Simulation summary

bare C54-TiSi2(001) versus amorphous SiO2 with 4.1 OH per nm², initial uptake of MoOF4 with no inhibitor, precursor at 10 Pa by transition-state theory on r²SCAN+rVV10 (no better than guessing on published processes) (remark: this method missed its lab check on sticking probabilities; first steps on ideal surfaces, not a film's selectivity; one patch of a glass that a learned potential made; the slab has a lower form; this approach missed its lab check on selectivity; uptake on TiSi2(001) may be too high) → decades of uptake selectivity, TiSi2(001) over SiO2, at 250 °C 0.0, decades of uptake selectivity, TiSi2(001) over SiO2, at 400 °C 0.5, decades of uptake selectivity, TiSi2(001) over SiO2, at 550 °C 1.1